Calculations on O2 on Rh(111) precovered with 3/4 ML O under -2% strain with r²SCAN (VASP, free layers: 2, k points: 12, layers: 4) yield an Ea for O2 dissociation of 1.14 eV, a dissociative adsorption energy of O2 of -0.42 eV and a work function before O2 adsorption of 6.62 eV.
Calculations on O2 on O-precovered Mo(110) (θO = 3/8 ML, O away from the pair) with r²SCAN (our DFT code) yield an Ea for O2 dissociation of 0.00 eV, a dissociative adsorption energy of O2 of -7.53 eV and a work function before O2 adsorption of 5.05 eV.
With r²SCAN (VASP, free layers: 2, k points: 12, layers: 4, spin orbit: False), we obtain for O2 on O-precovered Pt(111) (θO = 3/8 ML, O away from the pair) an Ea for O2 dissociation of 0.53 eV, a dissociative adsorption energy of O2 of -0.52 eV and a work function before O2 adsorption of 6.00 eV.
With BEEF-vdW (VASP, free layers: 2, k points: 12, layers: 4, spin orbit: False), we obtain for O2 on a monolayer of Pt on Ir(111), with oxygen at 3/8 ML, away from the pair an Ea for O2 dissociation of 1.11 eV, a dissociative adsorption energy of O2 of 0.87 eV and a work function before O2 adsorption of 6.38 eV.
Calculations on O2 on 1 ML Rh/Ru(0001) at an oxygen coverage of 1/4 ML with r²SCAN (our DFT code, free layers: 2, layers: 4) yield an Ea for O2 dissociation of 0.00 eV, a dissociative adsorption energy of O2 of -2.45 eV and a work function before O2 adsorption of 5.57 eV.